First-principles data

gaseous SnOF⁺, singlet, cation of: fluorooxotin by ωB97X-D3(BJ) (remark: a ground state's spin is unsure) -> Sn-O distance 1.774 Å, Sn-F distance 1.829 Å, F-Sn-O angle 180 degrees
transition state 2 of the aqueous-phase Sn(OH)3-OSn(OH)3 + HF reaction (Sn–O scission, cluster model of SnO2), 3 further explicit waters, etchant at 1 mol/L, a path on which the metal first binds the new group; at this point: Sn-O breaks by B3LYP-D4/C-PCM -> Sn-O distance (bond to the leaving group) 3.132 Å, magnitude of the imaginary frequency 57 cm-1
the second transition state in the aqueous cleavage of the Sn-O bond of Sn(CH3)(OH)2-OSn(OH)2CH3 (a cluster model of a tin-oxo resist) by H2PO4⁻, 3 further explicit waters, etchant at 1 mol/L, a path on which the metal first binds the new group; at this point: H transfer by B3LYP-D4/C-PCM -> Sn-O distance (bond to the leaving group) 2.061 Å, magnitude of the imaginary frequency 617 cm-1
gaseous Sn(dmamp)2⁺, doublet, cation of: bis(1-dimethylamino-2-methyl-2-propoxo)tin by ωB97X-D3(BJ) -> Sn-O distance (center to ligand) 1.967 Å, Sn-N distance (center to ligand) 2.309 Å, N-Sn-N angle 170 degrees, smallest N-Sn-O angle 82 degrees, largest N-Sn-O angle 93 degrees, O-Sn-O angle 110 degrees
first transition state in the aqueous cleavage of the Sn-O bond of Sn(OH)3-OSn(OH)2CH3 (a cluster model of a tin-oxo resist) by F⁻, 3 further explicit waters, etchant at 1 mol/L, a path on which the metal first binds the new group; at this point: Sn-F forms and H transfer by B3LYP-D4/C-PCM -> Sn-O distance (bond to the leaving group) 2.126 Å, magnitude of the imaginary frequency 57 cm-1, Sn-F distance (forming bond) 3.151 Å, angle between the forming bond and the bond to the leaving group 74 degrees
intermediate in the aqueous cleavage of the Sn-O bond of Sn(OH)3-OZn(OH)(H2O)2 (a cluster model of an oxide of In, Ga, Zn or Sn, such as IGZO or ITO) by HCl, 3 further explicit waters, etchant at 1 mol/L, its parts already together, a path on which the metal first binds the new group; at this point: with the bond whole and a new group other than water on the metal by B3LYP-D4/C-PCM -> Sn-O distance (bond to the leaving group) 2.131 Å, Sn-Cl distance (new bond) 2.521 Å, angle between the new bond and the bond to the leaving group 88 degrees
the intermediate in the aqueous cleavage of the Sn-O bond of Sn(OH)3-OIn(OH)2(H2O) (a cluster model of an oxide of In, Ga, Zn or Sn, such as IGZO or ITO) by HCl, 3 further explicit waters, etchant at 1 mol/L, its parts already together, a path on which the metal first binds the new group; at this point: with the bond whole and a new group other than water on the metal by B3LYP-D4/C-PCM -> Sn-O distance (bond to the leaving group) 2.124 Å, Sn-Cl distance (new bond) 2.462 Å, angle between the new bond and the bond to the leaving group 92 degrees
second intermediate in the aqueous cleavage of the Sn-O bond of Sn(OH)3-OSi(OH)3 (a cluster model of a silicate of Sn) by F⁻, 3 further explicit waters, etchant at 1 mol/L, a path on which the metal first binds the new group; at this point: with the bond whole and a new group other than water on the metal by B3LYP-D4/C-PCM -> Sn-O distance (bond to the leaving group) 2.325 Å, Sn-F distance (new bond) 2.028 Å, angle between the new bond and the bond to the leaving group 179 degrees